First-principles data

PET-OMat-S (machine-learned potential) predicts that rhombohedral Y4AuZn2Al (R-3m, #166) has a shear modulus (Hill average) of 30.21 GPa, a Young's modulus (Hill average) of 78.30 GPa, an elastic constant C11 of 112.8 GPa, an elastic constant C12 of 44.63 GPa, an elastic constant C13 of 34.98 GPa and an elastic constant C33 of 121.4 GPa.